* (Sr, Zr) co-substituted perovskite BaTiO3 (1 Sr on Ba sites and 1 Zr on Ti sites per 8 formula units), one SQS supercell, lattice and ions fully relaxed: HSE06 on r2SCAN+rVV10 geometries (remark: not checked against measurements) ΔE vs. 0.875 BaTiO3 (perovskite) + 0.125 SrZrO3 (perovskite) -13.0 meV per formula unit